- Sr2Mg3 [#43]: DFT-r2SCAN permittivity at 633 nm (ε1) -11, permittivity at 633 nm (ε2) 5.6